Simulation summary

Calculations on the vacancy–fluorine complex (Vac_Ga–F_i) in wurtzite gallium nitride (charge -1, spin 1/2, about C1 symmetry, nucleus: Ga with 4 N at 1.93 to 1.95 Å, 1.93 Å from the atom with the most spin) with DD-PBE0 on HSE06 geometries (remark: the sign means little, as η is near 1) yield a ⁶⁹Ga quadrupole coupling constant of 10.4 MHz.
Calculations on interstitial O in InGaZnO4 (space group P2/m) (Ga and Zn ordered in rows, charge -1, spin 1/2, about Cs symmetry, nucleus: Ga with 5 O at 1.82 to 2.09 Å, 3.35 Å from the atom with the most spin) with r2SCAN on HSE06 geometries (remark: this charge is never the stable one; the state is in doubt) yield a ⁶⁹Ga quadrupole coupling constant of 15.9 MHz and a spin-up minus spin-down electron count in the atom's Voronoi cell of -0.004 electrons.
Calculations on a gallium–oxygen divacancy (VGa–VO) in beta-gallium(III) oxide (space group C2/m, No. 12) (charge 0, spin 1/2, on the Ga site with 4 O at a mean 1.84 Å and the O site with 3 Ga at a mean 1.91 Å, about Cs symmetry, nucleus: Ga with 6 O at 1.91 to 2.14 Å, 1.98 Å from the atom with the most spin, mean of 2 alike) with HSE06 yield a ⁶⁹Ga quadrupole coupling constant of 14.3 MHz, an asymmetry parameter η of 0.05, a spin-up minus spin-down electron count in the atom's Voronoi cell of -0.007 electrons, a s-orbital spin population in the atom's PAW sphere of -0.005 electrons, a p-orbital spin population in the atom's PAW sphere of -0.008 electrons and a d-projected spin magnetization within the atom's PAW sphere of 0.001 electrons.